r2SCAN+rVV10 predicts that tetragonal Sn₃SbTe₄ (space group I4/mmm, no. 139) has an unscreened Drude ħω_p of 4.06 eV, a smallest eigenvalue of the unscreened plasma frequency tensor of 3.35 eV, a lowest volume plasmon energy Ep of 5.49 eV, a plasmonic quality factor −ε1/ε2 at 633 nm of 0.83, a solar-weighted absorptance of an optically thick sample of 27 % and a visible transmittance T_vis at a film thickness of 10 nm of 14 %.